Simulation summary

We ran HISS on a boron interstitial defect (B_i) in 4H-SiC (P63mc) (total magnetization (μB): 1 for q = 0, 0 for q = -1) (remark: one charge is never the lowest (negative U); such values missed their lab check) and found that its relaxation energy (charge 0, from the geometry of charge -1) is 0.87 eV, its Huang Rhys factor (charge 0, from the geometry of charge -1) is 22, its effective phonon energy (charge 0, along the 0/-1 configuration coordinate) is 38 meV, its relaxation energy (charge -1, from the geometry of charge 0) is 1.12 eV, its Huang Rhys factor (charge -1, from the geometry of charge 0) is 16 and its effective phonon energy (charge -1, along the 0/-1 configuration coordinate) is 69 meV.
When In on Ga's site next to a vacancy of N in wurtzite GaN (P63mc) (net spin 0 μB at charge +1 and 1 μB at charge 0) is calculated with DD-r2SCAN (remark: such values missed their lab check), the relaxation energy (charge +1, from the geometry of charge 0) is 0.71 eV, the Huang Rhys factor (charge +1, from the geometry of charge 0) is 24, the effective phonon energy (charge +1, along the +1/0 configuration coordinate) is 26 meV, the relaxation energy (charge 0, from the geometry of charge +1) is 0.67 eV, the Huang Rhys factor (charge 0, from the geometry of charge +1) is 21 and the effective phonon energy (charge 0, along the +1/0 configuration coordinate) is 27 meV.